Computed values

Task: estimate the r2SCAN result for Te_{Ti}^× in orthorhombic ordered Zr0.5Ti0.5AsTe (space group Imm2) (30 atoms per supercell).
Answer: mean outward NN displacement Δr around the defect 0.142 Å and maximum host-atom displacement 0.191 Å

Q: What does r2SCAN give for V_{Ta}^× (8-fold site) in tetragonal Ta8Ir (space group I4/mmm) (27 atoms per supercell)?
A: The mean outward NN displacement Δr around the defect is -0.093 Å and the maximum host-atom displacement is 0.166 Å.

Task: estimate the PBEsol result for V_{Sb}^× in monoclinic ordered GaAs0.5Sb0.5 (space group P21) (32 atoms per supercell).
Answer: mean outward NN displacement Δr around the defect -0.355 Å and maximum host-atom displacement 2.908 Å

Q: What does r2SCAN give for V_{Sr}^× (11-fold site) in trigonal Sr6RhGa2 (space group P31m) (27 atoms per supercell)?
A: The mean outward NN displacement Δr around the defect is 0.190 Å and the maximum host-atom displacement is 1.001 Å.

Task: estimate the r2SCAN result for Vac_{V}^× (site 3 of 4) in trigonal ZrTa3V8 (space group P3m1) (36 atoms per supercell) (remark: doubtful: the result may have an error that comes from the set-up or the analysis).
Answer: mean outward NN displacement Δr around the defect -0.033 Å

Q: What does r2SCAN give for V_{Ti}^× (site 1 of 2) in orthorhombic Ti3Pt3GeSi2 (space group Imm2) (36 atoms per supercell)?
A: The mean outward NN displacement Δr around the defect is -0.071 Å and the maximum host-atom displacement is 0.149 Å.

Q: What does r2SCAN+D3(BJ) give for a neutral S vacancy (site 6 of 7) in WMo3S7Se (space group Cm) (24-atom cell)?
A: The mean outward NN displacement Δr around the defect is -0.034 Å and the maximum host-atom displacement is 0.041 Å.

Task: estimate the HSE06 result for a neutral Zr vacancy in NaBiZr2O6 (space group C2/m) (30-atom cell).
Answer: mean outward NN displacement Δr around the defect 0.395 Å and maximum host-atom displacement 2.005 Å

Task: estimate the r2SCAN result for a neutral N vacancy (site 4 of 6) in Hf3Ti2VN6 (space group P3m1) (48-atom cell).
Answer: mean outward NN displacement Δr around the defect 0.041 Å and maximum host-atom displacement 0.076 Å

Q: What does r2SCAN give for V_{Fe}^× in cubic Mg2FeH6 (space group Fm-3m) (36 atoms per supercell)?
A: The mean outward NN displacement Δr around the defect is -0.138 Å and the maximum host-atom displacement is 0.138 Å.

Q: What does PBEsol give for V_{Cr}^× in cubic CrNi7 (space group Fm-3m) (32 atoms per supercell)?
A: The mean outward NN displacement Δr around the defect is -0.017 Å and the maximum host-atom displacement is 0.017 Å.

Task: estimate the r2SCAN result for Pt_{Ag}^× in monoclinic Pt2AgSe4 (space group P2/m) (28 atoms per supercell).
Answer: mean outward NN displacement Δr around the defect -0.152 Å and maximum host-atom displacement 0.284 Å

Task: estimate the r2SCAN result for V_{C}^× (site 2 of 4) in monoclinic ordered W1.5Mo0.5C (space group P2/m) (36 atoms per supercell).
Answer: mean outward NN displacement Δr around the defect -0.053 Å and maximum host-atom displacement 0.078 Å

Task: estimate the r2SCAN result for V_{Rh}^× in cubic YRhZn4 (space group F-43m) (24 atoms per supercell).
Answer: mean outward NN displacement Δr around the defect 0.017 Å and maximum host-atom displacement 0.074 Å

Task: estimate the r2SCAN result for V_{Sr}^× in monoclinic SrMg3Cu (space group P21/m) (60 atoms per supercell).
Answer: mean outward NN displacement Δr around the defect -0.045 Å and maximum host-atom displacement 0.320 Å

Task: estimate the r2SCAN+D3(BJ) result for V_{Cl}^× (site 2 of 3) in monoclinic MoS2Cl3 (space group P21/c) (24 atoms per supercell).
Answer: mean outward NN displacement Δr around the defect 0.284 Å and maximum host-atom displacement 0.297 Å